Simulation summary

With transition-state theory on r²SCAN+rVV10, we obtain for pentakis(dimethylamido)tantalum adsorbed on a full inhibitor layer of aniline (bound by aniline → C6H6N* + ½ H2; 2.7 per nm²), less one molecule per cell, on bare (110) face of tungsten (1.48 nm² supercell) (remark: not checked against measurements; with estimated vibrations) a Arrhenius activation energy of molecular desorption (250 °C) of 1.02 eV, a log10 of the prefactor of molecular desorption in s⁻¹ (250 °C) of 19.6, a log10 of the rate constant of molecular desorption in s⁻¹ (150 °C) of 7.5, a log10 of the rate constant of molecular desorption in s⁻¹ (250 °C) of 9.8 and a log10 of the rate constant of molecular desorption in s⁻¹ (350 °C) of 11.4.
With transition-state theory on rev-vdW-DF2//r²SCAN+rVV10, we obtain for MoCl5 adsorbed on a full inhibitor layer of aniline (bound by aniline + OH* → C6H6N* + H2O; 3.3 per nm²), less one molecule per cell, on hydroxylated (0001) surface of hexagonal La2O3 with 10.0 OH groups per nm² (1.20 nm² supercell) (remark: not checked against measurements; the adsorbed precursor is ionized, so this holds only at about one per cell; the slab has a lower form; the surface has many forms, and lower ones may exist; with estimated vibrations) a Arrhenius activation energy of molecular desorption (400 °C) of 0.91 eV, a log10 of the rate constant of molecular desorption in s⁻¹ (250 °C) of 7.7, a log10 of the rate constant of molecular desorption in s⁻¹ (400 °C) of 9.7 and a log10 of the rate constant of molecular desorption in s⁻¹ (550 °C) of 10.9.
Calculations on RuO4 adsorbed on hydroxylated monoclinic HfO2(-111) surface with 2.3 terminal and 2.3 bridging OH groups per nm² (1.31 nm² supercell) with r²SCAN+rVV10 (remark: not checked against measurements) yield a molecular adsorption energy (negative if bound) of -1.52 eV.
With transition-state theory on optB88-vdW//r²SCAN+rVV10, we obtain for bis(ethylcyclopentadienyl)ruthenium adsorbed on a full inhibitor layer of 1,2-ethanedithiol (bound by ethanedithiol → C2H5S2* + ½ H2; 6.1 per nm²), less one molecule per cell, on bare (111) face of copper (1.48 nm² slab cell, gas phase at 10 Pa) (remark: not checked against measurements; the reference layer relaxed to a lower form; with estimated vibrations) a log10 of the equilibrium fractional coverage by the intact molecule, ignoring reactions (250 °C) of -5.1.
Calculations on the reaction N-[C6H12BO2]* + Hf(NMe2)4 → N-Hf(NMe2)3* + [C6H12BO2]NMe2 (Hf(NMe2)4 = tetrakis(dimethylamido)hafnium) at a full inhibitor layer of pinacolborane (bound by HBpin + H* → BC6H12O2* + H2; 1.7 per nm²), less one molecule per cell, on a-Si3N4 with 4.3 NH2/nm² and 4.3 NH/nm² (1.16 nm² slab cell, gas phase at 10 Pa) with transition-state theory on optB88-vdW//r²SCAN+rVV10 (remark: not checked against measurements; crowded by its periodic images; its edge-sharing tetrahedra may be unusually reactive; one patch of a glass that a learned potential made; the slab has a lower form; with estimated vibrations) yield a log10 of the net rate per site in s⁻¹, ignoring competing reactions (150 °C) of -19.6, a log10 of the net rate per site in s⁻¹, ignoring competing reactions (250 °C) of -17.4 and a log10 of the net rate per site in s⁻¹, ignoring competing reactions (350 °C) of -15.8.
With transition-state theory on r²SCAN+rVV10, we obtain for the reaction [C5H13O2Si]* + Mo(CO)6 → [C5H13O2Si]Mo(CO)5* + CO at a full inhibitor layer of trimethoxy(propyl)silane (bound by Si(nPr)(OMe)3 → SiC5H13O2* + CH2O* + ½ H2; 2.0 per nm²) on bare (110) face of molybdenum (1.54 nm² slab cell, gas phase at 10 Pa) (remark: not checked against measurements; from a constrained structure, not a true saddle; the top may be a constrained point on the way into the layer; with estimated vibrations) a Arrhenius activation energy of the reaction from the adsorbed state (250 °C) of 0.63 eV, a log10 of the prefactor of the reaction from the adsorbed state in s⁻¹ (250 °C) of 9.4, a log10 of the rate constant of the reaction from the adsorbed state in s⁻¹ (250 °C) of 3.3 and a log10 of the reaction probability per collision (250 °C) of -9.1.
With rev-vdW-DF2//r²SCAN+rVV10, we obtain for the reaction Hf(MeCp)2Me(OMe) → C14H19HfO* + H* (by C-H scission; Hf(MeCp)2Me(OMe) = methoxo(methyl)bis(methylcyclopentadienyl)hafnium) on bare (0001) face of ruthenium (1.01 nm² supercell) (remark: r2SCAN+rVV10 missed its lab check on barriers; crowded by its periodic images; other bonds change too; the adsorbed molecule has a nearly broken bond) an activation barrier (from the adsorbed state) of 0.13 eV.
With transition-state theory on optB88-vdW//r²SCAN+rVV10, we obtain for the reaction Si-H* + HfCl4 → Si-Cl* + HfHCl3 on H/Si(110) (1 H on each first-layer Si) (1.25 nm² slab cell, gas phase at 10 Pa) (remark: r2SCAN+rVV10 missed its lab check on sticking probabilities) a Arrhenius activation energy of the reaction from the adsorbed state (250 °C) of 1.36 eV, a log10 of the rate constant of the reaction from the adsorbed state in s⁻¹ (250 °C) of -1.2, a log10 of the reverse rate constant in s⁻¹ (250 °C) of 9.2 and a log10 of the reaction probability per collision (250 °C) of -13.6.